Cs3AmSb2O6 (space group P-3m1) by r2SCAN => occupation n_5p per Cs atom 5.9, occupied Cs 5p band center relative to the valence band maximum -8.76 eV, occupation n_6d per Am atom 1.3, occupied Am 6d band center relative to the valence band maximum -4.31 eV, occupation n_5f per Am atom 6.2, occupied Am 5f band center relative to the valence band maximum -0.62 eV
Sr2Mg2As3 (space group C2/m) by r2SCAN+rVV10 => occupation n_4s per As atom 1.8, occupied As 4s band center relative to the valence band maximum -10.34 eV, occupation n_4p per As atom 4.8, occupied As 4p band center relative to the valence band maximum -2.24 eV
C15H11CrNO3 (space group P-1) by r2SCAN+rVV10 => occupation n_2p per N atom 3.6, occupied N 2p band center relative to the valence band maximum -3.94 eV, occupation n_1s per H atom 0.7, occupied H 1s band center relative to the valence band maximum -6.39 eV, occupation n_3d per Cr atom 5.3, occupied Cr 3d band center relative to the valence band maximum -1.34 eV
RbCu₂ICl₂ (space group P2₁/m, No. 11) by r2SCAN+rVV10 => occupation n_4p per Rb atom 6.0, occupied Rb 4p band center relative to the valence band maximum -10.45 eV, occupation n_3d per Cu atom 9.8, occupied Cu 3d band center relative to the valence band maximum -1.19 eV, occupation n_5p per I atom 5.4, occupied I 5p band center relative to the valence band maximum -3.27 eV
NaTl₃Te₂ (space group C2/m, No. 12) by r2SCAN+rVV10 => occupation n_6s per Tl atom 1.8, occupied Tl 6s band center relative to the valence band maximum -5.25 eV, occupation n_6p per Tl atom 1.2, occupation n_5s per Te atom 1.7, occupied Te 5s band center relative to the valence band maximum -10.61 eV, occupation n_5p per Te atom 4.6
Si₂H₆Se (space group P4₃2₁2, No. 96) by r2SCAN+rVV10 => occupation n_3p per Si atom 2.4, occupied Si 3p band center relative to the valence band maximum -3.24 eV, occupation n_1s per H atom 1.1, occupied H 1s band center relative to the valence band maximum -3.93 eV, occupation n_4p per Se atom 4.5, occupied Se 4p band center relative to the valence band maximum -1.64 eV
CaYAuSn (space group F4̄3m, No. 216) by r2SCAN => occupation n_4d per Y atom 2.1, centroid of the occupied Y 4d PDOS (EF = 0) -2.71 eV, occupation n_5d per Au atom 9.7, centroid of the occupied Au 5d PDOS (EF = 0) -4.82 eV, occupation n_5s per Sn atom 1.5, centroid of the occupied Sn 5s PDOS (EF = 0) -7.70 eV
Th₃Au₂Si₄ (space group C2/m, No. 12) by r2SCAN => occupation n_3p per Si atom 2.9, centroid of the occupied Si 3p PDOS (EF = 0) -3.67 eV
Nb4SnC2Te (space group P-6m2) by r2SCAN => occupation n_2p per C atom 3.2, centroid of the occupied C 2p PDOS (EF = 0) -4.66 eV, occupation n_5s per Te atom 1.7, centroid of the occupied Te 5s PDOS (EF = 0) -12.92 eV, occupation n_5p per Te atom 4.2, centroid of the occupied Te 5p PDOS (EF = 0) -4.69 eV
Co2Ni (space group I41/amd) by r2SCAN => occupation n_3d per Co atom 7.7, centroid of the occupied Co 3d PDOS (EF = 0) -2.99 eV, occupation n_3d per Ni atom 8.8, centroid of the occupied Ni 3d PDOS (EF = 0) -2.32 eV
Ca3MgPd8 (space group R3m) by r2SCAN => occupation n_4d per Pd atom 9.5, centroid of the occupied Pd 4d PDOS (EF = 0) -2.80 eV
(NH₄)₂ReF₆ (space group P3̄m1, No. 164) by r2SCAN+rVV10 => occupation n_2p per F atom 5.6, occupied F 2p band center relative to the valence band maximum -5.03 eV
Tl3CeBr7 (space group Cm) by r2SCAN+rVV10 => occupation n_6s per Tl atom 1.9, occupied Tl 6s band center relative to the valence band maximum -3.42 eV, occupation n_6p per Tl atom 0.8, occupation n_5d per Ce atom 2.0, occupation n_4f per Ce atom 1.0, occupied Ce 4f band center relative to the valence band maximum -1.03 eV
Pt₆AuSn (space group P4/mmm, No. 123) by r2SCAN => occupation n_5d per Pt atom 9.0, centroid of the occupied Pt 5d PDOS (EF = 0) -3.16 eV, occupation n_5d per Au atom 9.6, centroid of the occupied Au 5d PDOS (EF = 0) -4.29 eV, occupation n_5s per Sn atom 1.4, centroid of the occupied Sn 5s PDOS (EF = 0) -8.68 eV
CsMgPO4 (space group P21/c) by r2SCAN => occupation n_5p per Cs atom 6.0, occupied Cs 5p band center relative to the valence band maximum -6.29 eV, occupation n_3p per P atom 1.0, occupied P 3p band center relative to the valence band maximum -4.57 eV, occupation n_2p per O atom 5.2, occupied O 2p band center relative to the valence band maximum -2.27 eV
Sc₁₀Ge₃As₃ (space group P6̄2m, No. 189) by r2SCAN => occupation n_4s per As atom 1.6, centroid of the occupied As 4s PDOS (EF = 0) -11.81 eV, occupation n_4p per As atom 4.0, centroid of the occupied As 4p PDOS (EF = 0) -3.80 eV